Q: What does PBE+D3(BJ) give for ordered In$_{0.25}$Ga$_{0.75}$N (space group P3m1, No. 156) (-2% uniaxial strain along [0001])?
A: The m$_{e}$* is 0.13 m₀.

Task: estimate the r2SCAN result for Pb2HfTiO6 (space group P4mm) (remark: doubtful).
Answer: m$_{e}$* 1.03 m₀

Q: What does PBE give for alpha-quartz SiO2 (space group P3121)?
A: The m$_{e}$* is 0.50 m₀.
When SiO2 (amorphous) is measured, the electron mass is 0.5 m_e (film, tunnelling effective mass, thermally grown thin oxide, Fowler-Nordheim tunnelling).

Task: estimate the PBE result for ordered W$_{0.5}$Mo$_{0.5}$O$_{3}$ (space group Pmm2, No. 25) (-1.2% biaxial strain in the (001) plane) (remark: doubtful: the gap is so narrow that the bands may be inverted).
Answer: m$_{e}$* 0.23 m₀